cubic Hf2Pt6B in Fm-3m, on the lattice of Ti2Pt6B
functional: PBEsol
DOS within ~0.2 eV of E_F: 1.036 states/eV per atom

monoclinic YLuCl2Br4 in C2, +1.5% biaxial strain in the (001) plane, other dimensions held
functional: HSE06+D3
computed minimum direct energy gap: 5.535 eV
strain energy: 2.031 meV atom⁻¹
avg. in-plane stress (+ = tension): 0.564 GPa

tetragonal Sc3Ni2Cd in P4/mmm
functional: r2SCAN
density: 5.722 g/cm³
average nearest-neighbor distance: 2.781 angstrom
unit-cell edge length a: 3.194 angstrom
c-axis length: 10.37 angstrom
average of the 14 shortest interatomic distances from the Cd site: 3.194 angstrom

trigonal Ga2B2N3Sb in P3m1, on the lattice of Ga2B2N3As
functional: HSE06
DOS within ~0.2 eV of E_F: 0.137 states/eV per atom

monoclinic Ru3Cu2Al5 in P2/m
functional: LAK
DOS within ~0.2 eV of E_F: 0.225 states/eV per atom

hexagonal Ta3RhFe2Al3 in P-62m
functional: MACE-MPA-0 (machine-learned potential)
c44: 90.22 GPa
Poisson's ratio (Voigt–Reuss–Hill average): 0.350
polycrystalline longitudinal sound velocity: 5.047 km s⁻¹
speed of sound (shear waves, polycrystal): 2.421 km s⁻¹
Debye temperature from elastic constants: 330.8 K

Cu2SnBi in P-3m1, P-3m1 order with 25% unlike pairs
functional: r2SCAN
DOS within ~0.4 eV of E_F: 0.363 states/eV per atom

orthorhombic Ba2LaAcO4I2 in Amm2
functional: HSE06
mean atomic volume: 26.9 Å^3/atom

orthorhombic Mo3RuIrPt in Amm2, -2.4% uniaxial strain along [001]
functional: r2SCAN
remark: doubtful
strain energy: 9.620 meV atom⁻¹

rhombohedral C3H12AlN in R3m, at 3 GPa
functional: r²SCAN+D3(BJ)
remark: doubtful
hole eff. mass (directional harmonic avg.): 2.252 m₀

tetragonal Be8CoIrAl2 in P-4m2, at 1.5 GPa
functional: PBEsol
remark: doubtful
average electron effective mass: 0.38 m₀

rhombohedral Pb2Se3 in R-3c
functional: HSE06
DOS within ~0.2 eV of E_F: 0.648 states/eV per atom